Lu4Ti3O12 [R-3], -3% biaxial strain in the (0001) plane by DFT (r2SCAN) -> lattice constant a 5.219 Å, lattice constant c 26.28 Å, density 8.320 g/cm³, mean distance to the nearest neighbour 1.969 Å, shortest distance from Ti to its first shell of neighbours 1.905 Å, longest distance from Ti to its first shell of neighbours 1.982 Å
AgCu2Ga [P4/mmm], +1% biaxial strain in the (001) plane by DFT (r2SCAN) -> lattice constant a 2.986 Å, lattice constant c 6.189 Å, density 9.165 g/cm³, mean distance to the nearest neighbour 2.576 Å, shortest distance from Ga to its first shell of neighbours 2.531 Å, longest distance from Ga to its first shell of neighbours 2.531 Å